MoSiC2 (11-20) surface (space group R3m), d_slab = 4.6 Å by DFT-r2SCAN -> surface energy 1.95 J/m2